Simulation summary

| crystal | space group | case | theory | V/N [Å^3/atom] |
|---|---|---|---|---|
| Co₆FeMn | P4/mmm, no. 123 | under biaxial strain of +2.4% in the (100) plane | MEAM (force field) | 11.4 |
| Mo₂SnTe₈W | P3m1, no. 156 | - | rev-vdW-DF2 | 26.5 |
| Al₂NiRu | P4/mmm, no. 123 | under biaxial strain of -1.6% in the (001) plane | GGA-PBE | 12.7 |
| BaO₆SrZr₂ | Imm2, no. 44 | +2.4% [001] uniaxial strain | r²SCAN | 14.6 |
| ordered Cd₀.₅Zn₀.₅S | P6̄m2, no. 187 | relaxed from P6̄m2 | LDA | 21.1 |
| ordered Hf₀.₅Zr₀.₅N | P6̄m2, no. 187 | P6̄m2 configuration, 50% heteroatomic pairs | GGA-PBEsol | 11.6 |
| ordered Ni₂Ge₁.₅Si₁.₅ | P6̄m2, no. 187 | - | GGA-PBE | 14.1 |
| Cd₃MgO₈Sn₂ | Pm, no. 6 | - | SevenNet-l3i5 (machine-learned potential) | 12.8 |
| ordered Sn₀.₅Ge₀.₅ | Imm2, no. 44 | under biaxial strain of +2.4% in the (100) plane | GGA-PBEsol | 29.4 |
| InN₅Sc₃Y | R3m, no. 160 | - | GGA-PBE | 12.4 |
| C₅Mo₆ | C2/m, no. 12 | - | SevenNet-0 (machine-learned potential) | 11.3 |
| C₄SSeTe₂Tl₈ | R3m, no. 160 | under biaxial strain of +1% in the (112̄0) plane | r²SCAN | 26.0 |